compound	system	theory	remark	A_iso(³¹P) [MHz]	axial hyperfine parameter b of phosphorus-31 (with A∥ = a + 2b) [MHz]
3C-gallium(III) phosphide	Cd_Ga-Cd_Ga pair, charge -1, spin 1/2, about C2v symmetry, nucleus: P with 4 Ga at 2.35 to 2.36 Å, 3.74 Å from the atom with the most spin, mean of 4 alike	PBEsol on HSE06 geometries	the isotropic part lacks core polarization; in a test radical the isotropic part was over 25% off the all-electron value	6.89	7.45